DFT results

formula, space group, case, method, result
Ta3Mo3Sb2, R32, on the lattice of V3Mo3Sb2, HISS, density of states within about 0.2 eV of the Fermi energy 0.310 states/eV per atom
AgYAl, P63/mmc, -, HSEsol+SOC, density of states within about 0.2 eV of the Fermi energy 0.533 states/eV per atom
Cd3Ir2, "P-3m1, no. 164", -, optB88-vdW, density of states within about 0.2 eV of the Fermi energy 0.726 states/eV per atom
ReIr5, Cmmm, +3% biaxial strain in the (001) plane, HSEsol, density of states within about 0.2 eV of the Fermi energy 0.587 states/eV per atom; E(ε) − E(0) 55.03 meV/atom; avg. in-plane stress (+ = tension) 19.84 GPa